alpha-quartz SiO$_2$ (space group P3$_2$21), $\mathrm{H_{i}}$–$\mathrm{C_{O}}$, charge -1, C1 symmetry, local vibrational mode: the highest of 2, mainly a stretch of C-H; r2SCAN; ω$_{harm}$: 3188 cm⁻¹; wavenumber ν̃ in the harmonic approximation for ²H on the defect's H site: 2338 cm⁻¹; harmonic vibrational wavenumber after ¹²C → ¹³C isotopic substitution of the defect's C: 3180 cm⁻¹
Si, $\mathrm{C_{i}}$–$\mathrm{Ga_{Si}}$, charge -1, Cs symmetry, local vibrational mode: the 3rd highest of 3, mostly of atoms other than the defect's C; r2SCAN (remark: less sure, as it changed much in a smaller cell); ω$_{harm}$: 528 cm⁻¹
β-phase Si$_3$N$_4$ (0001) surface with areal densities of 6.0 NH$_2$/nm² and 6.0 NH/nm², band of the symmetric N-H stretch of weakly hydrogen-bonded NH2 bonded to Si (2 modes per cell) at the reacting site before the step N-H* + SiMe3Cl → N-SiMe2Cl* + CH4, cell area 1.5 nm²; r2SCAN+rVV10 (remark: such values missed their lab check in r2SCAN+rVV10); ω$_{harm}$ (intensity-weighted mean): 3498 cm⁻¹; harmonic freq. (deuterated, H → D): 2529 cm⁻¹